## (0001) face of wurtzite-structure ZnO after hydroxylation, carrying 5.6 OH bridges per nm², surface Zn atom (bonded to 4 O; 1.3 Å below the adsorbate-free surface's top heavy atom; one of 2 alike) beside intact adsorbed N2H4, θ = 0.92 nm⁻²
r2SCAN+rVV10 results
remark: the slab has an unscreened polarization field; a bond of the surface opens
shortest bond length Zn-O: 1.96 Å
longest bond length Zn-O: 2.06 Å